1. RhSi (Pnma, #62), Ir solute, chemical potentials bounded by the elemental phases or spontaneous vacancy formation, competing compounds not considered: PBEsol on r²SCAN geometries (remark: the same calculation in r2SCAN missed its lab check) equilibrium activation energy Q for diffusion via Rh vacancies in the Rh-rich limit, measured from its lowest-energy site 5.77 eV, Q (V_Rh mechanism, equilibrium, Si-rich, from the most stable site) 4.00 eV
2. RhAl (Pm-3m, #221), Pt solute, chemical potentials bounded by the elemental phases or spontaneous vacancy formation, competing compounds not considered: optB86b-vdW on r²SCAN geometries (remark: the same calculation in r2SCAN missed its lab check; this route is in doubt) equilibrium activation energy Q for diffusion via Rh vacancies in the Rh-rich limit, measured from its lowest-energy site 5.21 eV, Q (V_Al mechanism, equilibrium, Rh-rich, from the most stable site) 2.48 eV, Q (V_Rh mechanism, equilibrium, Al-rich, from the most stable site) 3.17 eV, equilibrium activation energy Q for diffusion via Al vacancies in the Al-rich limit, measured from its lowest-energy site 7.37 eV